HSE06+D3 gives monoclinic SiSSe in P2_1/c, No. 14 (+2% axial strain in the [001] direction) a computed Eg (direct) of 3.914 eV, a median photon energy hν for optical transitions of 7.780 eV, a strain energy of 1.413 meV/atom and a tension-positive uniaxial stress of 0.905 GPa.
M05-2X predicts that beta-gallium(III) selenide (+0.5% axial strain in the [010] direction) has a computed Eg (direct) of 4.693 eV. When unstrained Ga2Se3 (β, Cc) is measured, the band gap is 1.98 eV (300 K, electrical).
M08-SO gives orthorhombic CaLaAuSSe2 in Cmcm, No. 63 a computed Eg (direct) of 3.924 eV.
PBEsol predicts that hexagonal lanthanum oxide has a computed Eg (direct) of 3.859 eV. Experimentally, La2O3 (C-form, Ia-3) has an optical gap of 5.6 eV (film, onset of strong absorption, UV absorption edge).